ordered Sn0.25Si0.75C (P-43m) (biaxial ε∥ = +1%, (111) plane) was studied in GGA-PBE, where its mean electron mass equals 0.56 m_e.